First-principles data

formula & system & functional & remark & result \\
\hline
MoOF4(ads) → MoOF3(ads) + F(ads) on Mo(110) at a F precoverage of 10.7 nm⁻² & supercell area of 1.12 nm² & rev-vdW-DF2 & this method missed its lab check on clean surfaces' barriers; the layer rearranges into a higher form than its reference, and a lower one may exist; an adsorbed state may be short-lived; the layer has a lower arrangement that the search missed & forward activation barrier from the adsorbed reactant 0.17 eV \\
dissociation of adsorbed N2H4 into 2 adsorbed NH2 on Ir(211) at a F precoverage of 12.8 nm⁻² & supercell area of 1.09 nm² & rev-vdW-DF2 & this method missed its lab check on clean surfaces' barriers; the layer rearranges into a higher form than its reference, and a lower one may exist & forward activation barrier from the adsorbed reactant 1.45 eV; E_a,rev (from separately adsorbed products) 1.43 eV; transition-state energy relative to that on the clean surface, both referenced to the gas phase -0.31 eV \\
reaction Ru(tmm)(CO)3* → Ru(CO)3* + tmm* on Al-terminated RuAl(100) precovered with 5.0 C2H5 per nm² & 1.61 nm² cell, tmm: trimethylenemethane & RPBE//rev-vdW-DF2 & DFT didn't follow the whole path; the reactant is unbound in this method, so this means little & forward activation barrier from the adsorbed reactant 4.00 eV \\
elementary step N2O(ad) → N2(ad) + O(ad) on acac-modified Rh(111) (ligand density 1.9 nm⁻²) & 1.57 nm² cell, acac: acetylacetonate & r2SCAN+rVV10//rev-vdW-DF2 & the same calculation in rev-vdW-DF2 missed its lab check on clean surfaces' barriers; the slab's lower magnetic state isn't used & forward activation barrier from the adsorbed reactant 0.12 eV; E_a,rev (from separately adsorbed products) 2.78 eV; apparent activation energy relative to the gas-phase reactant -0.70 eV \\
Ru(dmbd)(CO)3(ads) → Ru(CH3C(CH)C(CH2)CH3)(CO)3(ads) + H(ads) on Ru(0001) bearing 3.8 CO per square nanometre & 1.59 nm² cell, dmbd: 2,3-dimethylbutadiene & r2SCAN+rVV10//rev-vdW-DF2 & the same calculation in rev-vdW-DF2 missed its lab check on clean surfaces' barriers; a ligand is bound by another atom than usual; an adsorbed state may be short-lived & forward activation barrier from the adsorbed reactant 0.35 eV \\